Calculated properties

* triclinic CdZn₃O₂SeS in P1, no. 1: PBEsol+U (remark: doubtful: it includes the strain energy of another functional's geometry) E_mix (ref. Zn₃CdO₂S₂ and Zn₃CdO₂Se₂, both C2) 4.786 meV/atom